Computed values

At the r²SCAN level, BaSn4Bi (Immm) shows a volume-normalised absorption cross-section of a small spherical particle in water over 400–700 nm of 13 μm²/μm³ and a volume-normalised absorption cross-section of a small spherical particle in water over 700–1350 nm of 3.4 μm²/μm³.
At the r²SCAN level, Ca2Au3In (Imm2) shows a real part of the dielectric function at 633 nm of -6.7 and an imaginary part of the dielectric constant at a wavelength of 633 nm of 8.5.